Compound	Space group	Case	Method	Remark	Result
Ag2Cu3In	P3m1	neutral Cu vacancy (site 3 of 6), 48-atom cell, from the pure elements	r2SCAN+D3(BJ)	-	formation energy 0.7 eV
Co5GaAl4	P4/mmm	(110) surface, 6.0 Å film	DFT-LDA	-	computed E_gap 0.0 eV
Si3CGe2	#8	neutral Ge interstitial, 36-atom supercell	LAK	-	density of states within about 0.4 eV of the Fermi energy 0.047 states/eV per atom
(110)-oriented Sc4RhPd3 surface	#123	11.3 Å thin film	r2SCAN meta-GGA	-	surface energy γ 1.3 J/m2
HgZn2S3	#146	neutral Hg vacancy (site 2 of 2), 24-atom supercell	MS2	-	computed largest Eg near the Fermi energy 1.553 eV; computed occupied-unoccupied gap 0.000 eV
(100)-oriented Rb2VCl3F surface	#71	4.2 Å thin film	AM05	not the ground state	net magnetic moment μ 0.4 μ_B/atom
Sn3Si3N8	#174	Bi dopant on a Si site, 1-in-6 replacement	DD-RSH-CAM	-	computed occupied-unoccupied gap 0.000 eV
Sc4Ni2ZnGa	R-3m	(10-10) surface, 3.9 Å film	DFT (PBEsol)	-	density of states within about 0.2 eV of the Fermi energy 1.140 states/eV per atom
Fe3Co2Ni	P3m1	(11-20) surface, 7.3 Å film	DFT (PBEsol)	not the ground state	net magnetic moment μ 2.0 μ_B/atom
(311)-oriented ScRh3 surface	#221	3.5 Å thin film	DFT-LDA	-	work function φ 4.0 eV
Y6LiCu11Sn3Ge9	#3	-	DFT (PBEsol)	-	density of states within about 0.4 eV of the Fermi energy 0.321 states/eV per atom
GaAl7P7As	#8	neutral P vacancy (site 7 of 7), 32-atom supercell, elemental reference states	DFT (PBEsol)	-	formation energy 3.5 eV